Calculated properties

## Co3Si(100) in Cmcm, 9.3 Å thick layer
r²SCAN+rVV10 results
remark: doubtful: it includes the strain energy of another functional's geometry
surface energy σ: 3.24 J/m²

## HfCuGe2(100) in P4/nmm, 9.4 Å thick layer
r2SCAN meta-GGA results
surface energy σ: 1.81 J/m²

## TiNb4Mo5(110) in P4/mmm, 6.8 Å thick layer
HSE06 hybrid DFT results
remark: doubtful: it includes the strain energy of another functional's geometry
surface energy σ: 2.81 J/m²

## Ti4Fe in I4/m, (100) surface, 14.1 Å film
HISS results
remark: doubtful: it includes the strain energy of another functional's geometry
surface energy σ: 2.86 J/m²

## Ag2CuInS4(100) in I-4, 14.0 Å thick layer
GGA-PBEsol results
surface energy σ: 0.43 J/m²

## ZrInSeS(11-20) in R3m, 7.2 Å thick layer
r2SCAN meta-GGA results
surface energy σ: 0.58 J/m²

## PuBi in Fm-3m, (110) surface, 8.9 Å film
DFT-LDA results
remark: not the ground state; doubtful: it includes the strain energy of another functional's geometry
surface energy σ: 1.13 J/m²

## Ba2ZnAl in R3m, (11-20) surface, 4.5 Å film
BEEF-vdW results
remark: doubtful: it includes the strain energy of another functional's geometry
surface energy σ: 0.48 J/m²

## CaNbO4(110) in P-1, 11.2 Å thick layer
r2SCAN meta-GGA results
surface energy σ: 0.63 J/m²

## tetragonal TlS(100) in I4/mcm, 11.5 Å thick layer
SevenNet-l3i5 (machine-learned potential) results
surface energy σ: 0.12 J/m²

## Sc2Te3 in Fddd, (001) surface, 6.1 Å film
HISS results
remark: doubtful: it includes the strain energy of another functional's geometry
surface energy σ: 0.41 J/m²

## Zr2Al3 in P4/m, (110) surface, 9.4 Å film
r²SCAN+D3(BJ) results
remark: doubtful: it includes the strain energy of another functional's geometry
surface energy σ: 2.49 J/m²